Calculated properties

An O atom (bonded to 1 In, 1 Ga and 1 Zn; 2.70 Å from the defect) at an O vacancy holding one H (charge +1; as H on metal; the missing O was bonded to 3 In and 1 Ga; nearest metals In at 1.9 Å, In at 2.1 Å, Ga at 2.4 Å, In at 2.4 Å and Ga at 3.3 Å) in amorphous InGaZnO4 was studied in r2SCAN (remark: not checked against measurements; a learned potential made the glass; includes a lasting rearrangement of the glass; without the cell's charged background, about 0.2 eV higher per unit of positive charge; with the core hole its sign may differ), where its initial-state O 1s binding-energy shift (relative to its element's mean in the defect-free film) equals -0.45 eV and its initial-state O 1s binding-energy shift (relative to the same atom without the defect) equals -0.27 eV.

Within r2SCAN, an O atom (bonded to 1 In, 2 Ga and 1 Zn; to 1 In and 2 Ga without the defect; 3.95 Å from the defect) at an O vacancy holding one H (charge +1; as H on metal; the missing O was bonded to 1 In, 1 Ga and 1 Zn; nearest metals Ga at 1.7 Å, Zn at 1.9 Å, In at 2.9 Å, Zn at 3.5 Å and Ga at 3.5 Å) in a-In–Ga–Zn–O with cation ratio In:Ga:Zn = 1:2:1 (remark: not checked against measurements; a learned potential made the glass; includes a lasting rearrangement of the glass; without the cell's charged background, about 0.2 eV higher per unit of positive charge; with the core hole its sign may differ) is found to have an initial-state O 1s binding-energy shift (relative to its element's mean in the defect-free film) of 0.27 eV and an initial-state O 1s binding-energy shift (relative to the same atom without the defect) of 0.14 eV.

An O atom (bonded to 4 In; 2.85 Å from the defect) at an O vacancy (charge 0; the missing O was bonded to 3 In and 1 Zn; nearest metals In at 1.8 Å, Zn at 2.4 Å, In at 2.6 Å, In at 2.7 Å and In at 3.0 Å) in amorphous In-Zn oxide (In:Zn = 5:1) was studied in r2SCAN (remark: not checked against measurements; a learned potential made the glass; it may ionize in a larger cell; with the core hole its sign may differ), where its initial-state O 1s binding-energy shift (relative to its element's mean in the defect-free film) equals 0.40 eV and its initial-state O 1s binding-energy shift (relative to the same atom without the defect) equals 0.18 eV.

An O atom (bonded to 3 In and 1 Zn; 3.94 Å from the defect) at an O vacancy (charge +2; the missing O was bonded to 4 In; nearest metals In at 1.8 Å, In at 2.2 Å, In at 2.2 Å, In at 2.8 Å and In at 3.6 Å) in a-In–Ga–Zn–O with cation ratio In:Ga:Zn = 5:1:6 was studied in r2SCAN (remark: not checked against measurements; a learned potential made the glass; includes a lasting rearrangement of the glass; without the cell's charged background, about 0.2 eV higher per unit of positive charge; with the core hole its sign may differ), where its initial-state O 1s binding-energy shift (relative to its element's mean in the defect-free film) equals 0.44 eV and its initial-state O 1s binding-energy shift (relative to the same atom without the defect) equals -0.16 eV.

Within r2SCAN, an O atom (bonded to 3 Ga; to 4 Ga without the defect; 1.72 Å from the defect) at an O vacancy (charge +2; the missing O was bonded to 3 Ga; nearest metals Ga at 2.1 Å, Ga at 2.1 Å, Ga at 2.3 Å, Ga at 2.7 Å and Ga at 3.1 Å) in am-Ga$_2$O$_3$ (remark: not checked against measurements; a learned potential made the glass; without the cell's charged background, about 0.2 eV higher per unit of positive charge; with the core hole its sign may differ) is found to have an initial-state O 1s binding-energy shift (relative to its element's mean in the defect-free film) of 0.97 eV and an initial-state O 1s binding-energy shift (relative to the same atom without the defect) of 0.76 eV.

Within r2SCAN, an O atom (bonded to 1 In and 3 Zn; 3.25 Å from the defect) at interstitial H (charge -1; as a hydroxyl; nearest metals In at 2.3 Å, Zn at 2.4 Å, Zn at 2.5 Å, Zn at 2.5 Å and Zn at 2.6 Å) in amorphous In-Zn-O with In:Zn = 1:5 (remark: not checked against measurements; a learned potential made the glass; metals trap two of the electrons, and in HSE06 such forms are almost never as stable as charge +1; without the cell's charged background, about 0.2 eV higher per unit of positive charge; with the core hole its sign may differ) is found to have an initial-state O 1s binding-energy shift (relative to its element's mean in the defect-free film) of 0.08 eV and an initial-state O 1s binding-energy shift (relative to the same atom without the defect) of -0.07 eV.

Within r2SCAN, an O atom (bonded to 3 In and 1 Ga; 3.97 Å from the defect) at an O vacancy holding one H (charge +1; as H on metal; the missing O was bonded to 2 In and 1 Zn; nearest metals Zn at 1.8 Å, In at 2.0 Å, In at 2.3 Å, In at 3.3 Å and Zn at 3.5 Å) in a-In–Ga–Zn–O with cation ratio In:Ga:Zn = 2:1:3 (remark: not checked against measurements; a learned potential made the glass; without the cell's charged background, about 0.2 eV higher per unit of positive charge; with the core hole its sign may differ) is found to have an initial-state O 1s binding-energy shift (relative to its element's mean in the defect-free film) of -0.18 eV and an initial-state O 1s binding-energy shift (relative to the same atom without the defect) of 0.04 eV.

An O atom (bonded to 3 In and 1 Ga; to 2 In and 1 Ga without the defect; 3.07 Å from the defect) at an O vacancy holding one H (charge +1; as H on metal; the missing O was bonded to 1 In and 2 Ga; nearest metals Ga at 1.8 Å, Ga at 2.2 Å, In at 2.5 Å, Ga at 2.8 Å and In at 3.6 Å) in amorphous In-Ga-O with In:Ga = 1:1 was studied in r2SCAN (remark: not checked against measurements; a learned potential made the glass; without the cell's charged background, about 0.2 eV higher per unit of positive charge; with the core hole its sign may differ), where its initial-state O 1s binding-energy shift (relative to its element's mean in the defect-free film) equals 0.07 eV and its initial-state O 1s binding-energy shift (relative to the same atom without the defect) equals 0.13 eV.

Within r2SCAN, an O atom (bonded to 4 In; 3.39 Å from the defect) at interstitial H (charge -1; as H on metal; nearest metals In at 1.8 Å, In at 2.0 Å, In at 2.2 Å, In at 3.0 Å and In at 3.4 Å) in am-In$_2$O$_3$ (remark: not checked against measurements; a learned potential made the glass; usually not the lowest form at this charge; includes a lasting rearrangement of the glass; without the cell's charged background, about 0.2 eV higher per unit of positive charge; with the core hole its sign may differ) is found to have an initial-state O 1s binding-energy shift (relative to its element's mean in the defect-free film) of -0.01 eV and an initial-state O 1s binding-energy shift (relative to the same atom without the defect) of 0.02 eV.

An O atom (bonded to 3 In and 1 Zn; 3.58 Å from the defect) at an O vacancy holding one H (charge +1; as H on metal; the missing O was bonded to 3 In; nearest metals In at 1.8 Å, In at 2.1 Å, In at 3.5 Å, In at 3.6 Å and In at 3.6 Å) in amorphous In-Zn-O with In:Zn = 2:1 was studied in r2SCAN (remark: not checked against measurements; a learned potential made the glass; includes a lasting rearrangement of the glass; without the cell's charged background, about 0.2 eV higher per unit of positive charge; with the core hole its sign may differ), where its initial-state O 1s binding-energy shift (relative to its element's mean in the defect-free film) equals 0.12 eV and its initial-state O 1s binding-energy shift (relative to the same atom without the defect) equals 0.06 eV.

An O atom (bonded to 2 In and 2 Zn; 3.70 Å from the defect) at an O vacancy (charge 0; the missing O was bonded to 1 In and 3 Zn; nearest metals In at 1.9 Å, Zn at 2.0 Å, Zn at 2.5 Å, Zn at 2.6 Å and Zn at 3.3 Å) in amorphous In-Zn-O with In:Zn = 1:2 was studied in r2SCAN (remark: not checked against measurements; a learned potential made the glass; the structure isn't a minimum in HSE06; includes a lasting rearrangement of the glass; with the core hole its sign may differ), where its initial-state O 1s binding-energy shift (relative to its element's mean in the defect-free film) equals 0.19 eV and its initial-state O 1s binding-energy shift (relative to the same atom without the defect) equals 0.15 eV.

Within r2SCAN, an O atom (bonded to 2 In and 1 Ga; 3.45 Å from the defect) at interstitial H (charge +1; as a hydroxyl; nearest metals Ga at 2.4 Å, In at 2.7 Å, In at 2.7 Å, Ga at 3.0 Å and Zn at 3.3 Å) in a-In–Ga–Zn–O with cation ratio In:Ga:Zn = 1:3:2 (remark: not checked against measurements; a learned potential made the glass; without the cell's charged background, about 0.2 eV higher per unit of positive charge; with the core hole its sign may differ) is found to have an initial-state O 1s binding-energy shift (relative to its element's mean in the defect-free film) of -0.18 eV and an initial-state O 1s binding-energy shift (relative to the same atom without the defect) of 0.39 eV.

An O atom (bonded to 1 In and 3 Zn; 3.12 Å from the defect) (the lower in shift of 2 such) at interstitial H (charge -1; as H on metal; nearest metals Zn at 1.6 Å, In at 2.1 Å, Ga at 2.7 Å, Zn at 2.8 Å and In at 3.2 Å) in a-In–Ga–Zn–O with cation ratio In:Ga:Zn = 2:1:1 was studied in r2SCAN (remark: not checked against measurements; a learned potential made the glass; usually not the lowest form at this charge; without the cell's charged background, about 0.2 eV higher per unit of positive charge; with the core hole its sign may differ), where its initial-state O 1s binding-energy shift (relative to its element's mean in the defect-free film) equals 0.01 eV and its initial-state O 1s binding-energy shift (relative to the same atom without the defect) equals -0.08 eV.

An O atom (of a hydroxyl; neighbours Zn at 2.00 Å (which has 4 O), Zn at 2.04 Å (4 O), In at 2.39 Å (6 O); H at 0.967 Å; 0.97 Å from the defect) at an O vacancy holding two H (charge +2; as one H on metal and a hydroxyl; the missing O was bonded to 2 In and 2 Zn; nearest metals In at 2.0 Å, Zn at 2.5 Å, In at 2.8 Å, Zn at 3.1 Å and Zn at 3.5 Å) in amorphous In-Ga-Zn oxide (In:Ga:Zn = 1:1:2) was studied in r2SCAN (remark: not checked against measurements; a learned potential made the glass; without the cell's charged background, about 0.2 eV higher per unit of positive charge; with the core hole its sign may differ), where its initial-state O 1s binding-energy shift (relative to its element's mean in the defect-free film) equals 1.36 eV and its initial-state O 1s binding-energy shift (relative to the same atom without the defect) equals 1.53 eV.

Within r2SCAN, an O atom (neighbours Ga at 1.88 Å (which has 4 O), Zn at 2.03 Å (3 O), Zn at 2.06 Å (4 O), Zn at 2.34 Å (5 O); 2.49 Å from the defect) at an O vacancy holding one H (charge +1; as H on metal; the missing O was bonded to 1 Ga and 3 Zn; nearest metals Zn at 1.7 Å, Zn at 1.9 Å, Zn at 2.2 Å, Ga at 2.9 Å and Zn at 2.9 Å) in a-In–Ga–Zn–O with cation ratio In:Ga:Zn = 1:3:6 (remark: not checked against measurements; a learned potential made the glass; without the cell's charged background, about 0.2 eV higher per unit of positive charge; with the core hole its sign may differ) is found to have an initial-state O 1s binding-energy shift (relative to its element's mean in the defect-free film) of 0.64 eV and an initial-state O 1s binding-energy shift (relative to the same atom without the defect) of 0.62 eV.

Within r2SCAN, an O atom (bonded to 3 In and 1 Zn; 3.49 Å from the defect) at an O vacancy holding one H (charge -1; as H on metal; the missing O was bonded to 3 In and 1 Zn; nearest metals In at 1.7 Å, In at 2.3 Å, In at 2.5 Å, In at 2.5 Å and Zn at 3.5 Å) in amorphous In-Zn-O with In:Zn = 1:1 (remark: not checked against measurements; a learned potential made the glass; it may ionize in a larger cell; metals trap two of the electrons, and in HSE06 such forms are almost never as stable as charge +1; without the cell's charged background, about 0.2 eV higher per unit of positive charge; with the core hole its sign may differ) is found to have an initial-state O 1s binding-energy shift (relative to its element's mean in the defect-free film) of -0.11 eV and an initial-state O 1s binding-energy shift (relative to the same atom without the defect) of -0.18 eV.

An O atom (bonded to 2 Ga and 2 Zn; 3.24 Å from the defect) at interstitial H (charge +1; as a hydroxyl; nearest metals Zn at 2.4 Å, Ga at 2.5 Å, Zn at 2.7 Å, Zn at 2.7 Å and Zn at 2.7 Å) in a-In–Ga–Zn–O with cation ratio In:Ga:Zn = 1:1:4 was studied in r2SCAN (remark: not checked against measurements; a learned potential made the glass; includes a lasting rearrangement of the glass; without the cell's charged background, about 0.2 eV higher per unit of positive charge; with the core hole its sign may differ), where its initial-state O 1s binding-energy shift (relative to its element's mean in the defect-free film) equals 0.67 eV and its initial-state O 1s binding-energy shift (relative to the same atom without the defect) equals 0.11 eV.

An O atom (bonded to 2 In and 2 Zn; 3.80 Å from the defect) at interstitial H (charge -1; as a hydroxyl; nearest metals Zn at 2.5 Å, Zn at 2.6 Å, Zn at 2.6 Å, In at 2.9 Å and In at 2.9 Å) in amorphous In-Ga-Zn oxide (In:Ga:Zn = 5:1:3) was studied in r2SCAN (remark: not checked against measurements; a learned potential made the glass; metals trap two of the electrons, and in HSE06 such forms are almost never as stable as charge +1; includes a lasting rearrangement of the glass; without the cell's charged background, about 0.2 eV higher per unit of positive charge; with the core hole its sign may differ), where its initial-state O 1s binding-energy shift (relative to its element's mean in the defect-free film) equals 0.17 eV and its initial-state O 1s binding-energy shift (relative to the same atom without the defect) equals -0.02 eV.

An O atom (bonded to 1 Ga and 2 Zn; to 2 Ga and 2 Zn without the defect; 2.99 Å from the defect) at interstitial H (charge -1; as H on metal; nearest metals Zn at 1.6 Å, Zn at 1.6 Å, Zn at 2.6 Å, Zn at 2.8 Å and Zn at 3.5 Å) in amorphous Ga-Zn-O with Ga:Zn = 1:2 was studied in r2SCAN (remark: not checked against measurements; a learned potential made the glass; usually not the lowest form at this charge; includes a lasting rearrangement of the glass; without the cell's charged background, about 0.2 eV higher per unit of positive charge; with the core hole its sign may differ), where its initial-state O 1s binding-energy shift (relative to its element's mean in the defect-free film) equals -0.24 eV and its initial-state O 1s binding-energy shift (relative to the same atom without the defect) equals -0.44 eV.

An O atom (bonded to 2 In and 2 Ga; 3.38 Å from the defect) at an O vacancy (charge 0; the missing O was bonded to 1 In, 1 Ga and 2 Zn; nearest metals In at 1.4 Å, Zn at 1.8 Å, Zn at 2.6 Å, Ga at 3.0 Å and Ga at 3.6 Å) in a-In–Ga–Zn–O with cation ratio In:Ga:Zn = 3:1:2 was studied in r2SCAN (remark: not checked against measurements; a learned potential made the glass; with the core hole its sign may differ), where its initial-state O 1s binding-energy shift (relative to its element's mean in the defect-free film) equals 0.01 eV and its initial-state O 1s binding-energy shift (relative to the same atom without the defect) equals -0.18 eV.

Within r2SCAN, an O atom (bonded to 2 In and 1 Ga; to 2 In, 1 Ga and 1 Zn without the defect; 3.74 Å from the defect) at interstitial H (charge +1; as a hydroxyl; nearest metals Ga at 2.3 Å, Ga at 2.4 Å, Ga at 2.6 Å, Zn at 2.7 Å and In at 2.7 Å) in a-In–Ga–Zn–O with cation ratio In:Ga:Zn = 2:2:1 (remark: not checked against measurements; a learned potential made the glass; without the cell's charged background, about 0.2 eV higher per unit of positive charge; with the core hole its sign may differ) is found to have an initial-state O 1s binding-energy shift (relative to its element's mean in the defect-free film) of 0.00 eV and an initial-state O 1s binding-energy shift (relative to the same atom without the defect) of -0.03 eV.